DFT results

SrZnCr(PO4)2 (space group P-1, No. 2); r2SCAN+U; B_0: 89 GPa